Computed values

With r2SCAN+rVV10, we obtain for a free-standing (101) film of 8 cation layers cut from polar orthorhombic (Pca21) HfO2 (polar axis c, at -1.5% biaxial strain, bare) (remark: not checked against measurements; it may have no barrier to the lower form; only metastable) a vacuum level (VL) offset of the +P face with respect to the −P face of -2.87 eV.
Calculations on a freestanding Hf0.5Zr0.5O2 membrane with (111) faces and 5 cation layers, derived from the polar oIII polymorph (Pca2_1) (polar axis c, Hf and Zr in alternate planes, with 4 × (O added as a peroxide) on each face per 45 Å² cell) with r2SCAN on r2SCAN+rVV10 geometries (remark: not checked against measurements) yield a vacuum level (VL) offset of the +P face with respect to the −P face of -1.13 eV.
With r2SCAN+rVV10, we obtain for a freestanding ZrO2 membrane with (111) faces and 5 cation layers, derived from the polar oIII polymorph (Pca2_1) (polar axis c, with 4 H2O taken up on each face per 46 Å² cell) (remark: not checked against measurements; some molecules are loosely bound and turn easily; sensitive to the arrangement of H) a vacuum level (VL) offset of the +P face with respect to the −P face of -1.24 eV and a ΔIP vs. bare film (bulk VBM reference, mean of both surfaces) of -1.63 eV.